First-principles data

InGaAlAs3 in P63mc; r2SCAN+D4 (remark: doubtful: it includes the strain energy of another functional's geometry); ΔE_f: -0.4 eV atom⁻¹
GaCaAsO in P63mc, hexagonal; r2SCAN meta-GGA; ΔE_f: -1.8 eV atom⁻¹